Simulation summary

r²SCAN gives Ca2Ir3Sn (R-3m, No. 166) a nearest-neighbour Ir–Sn distance of 2.68 Å and a nearest-neighbour Ca–Ir distance of 3.15 Å.

r²SCAN gives LiTlZnS2 (I-4m2) a nearest-neighbour Li–S distance of 2.38 Å, a nearest-neighbour Zn–S distance of 2.38 Å and a nearest-neighbour Tl–S distance of 3.43 Å.